Simulation summary

crystal & symmetry & method & remark & result \\
\hline
Pb2Bi2AsPO10 & P1 & HSE06 hybrid DFT & - & mean distance from As to its 4 nearest neighbours 1.685 Å \\
Ga4In6AsP5Sb4 & C2 & r2SCAN meta-GGA & - & mean distance from As to its 4 nearest neighbours 2.634 Å; mean distance from P to its 4 nearest neighbours 2.530 Å \\
Al5PSbAs3 & Cm & DFT (PBEsol) & - & mean distance from As to its 4 nearest neighbours 2.467 Å; mean distance from Sb to its 4 nearest neighbours 2.624 Å \\
Ga4Al2As5P & C222 & DFT (PBEsol) & - & mean distance from As to its 4 nearest neighbours 2.449 Å \\
Al7P4Sb2As & P1 & r2SCAN meta-GGA & - & mean distance from As to its 4 nearest neighbours 2.466 Å \\
BiCa2AsO6 & Cmc21 & r2SCAN meta-GGA & doubtful: two programs disagree under PBEsol & mean distance from As to its 4 nearest neighbours 1.705 Å \\
GaIn5As2Sb4 & Cm & r2SCAN meta-GGA & - & mean distance from As to its 4 nearest neighbours 2.663 Å \\
HfBaAs2O8 & C2/m & HSE06 hybrid DFT & - & mean distance from As to its 4 nearest neighbours 1.686 Å \\
Y3AsP2O12 & C222 & HSE06 hybrid DFT & - & mean distance from As to its 4 nearest neighbours 1.678 Å \\
ScNaAs2O7 & C2 & HSE06 hybrid DFT & - & mean distance from As to its 4 nearest neighbours 1.691 Å \\
In4AsNSb2 & Pm & r2SCAN meta-GGA & - & mean distance from As to its 4 nearest neighbours 2.624 Å; mean distance from N to its 4 nearest neighbours 2.280 Å \\
Al5N2PSbAs & Cm & r2SCAN meta-GGA & - & mean distance from As to its 4 nearest neighbours 2.404 Å; mean distance from Sb to its 4 nearest neighbours 2.747 Å \\
LiH4AsCO3 & P21/c & HSE06+D3 & - & mean distance from As to its 4 nearest neighbours 1.747 Å \\
Al4CdSbAs2PSe & Pm & HSE06 hybrid DFT & - & mean distance from As to its 4 nearest neighbours 2.484 Å; mean distance from P to its 4 nearest neighbours 2.418 Å \\
Ga6PSb4As & C2 & HSE06 hybrid DFT & - & mean distance from As to its 4 nearest neighbours 2.491 Å; mean distance from Sb to its 4 nearest neighbours 2.642 Å \\
Mg2Ge2PAs3 & C2 & HSE06 hybrid DFT & - & mean distance from As to its 4 nearest neighbours 2.521 Å \\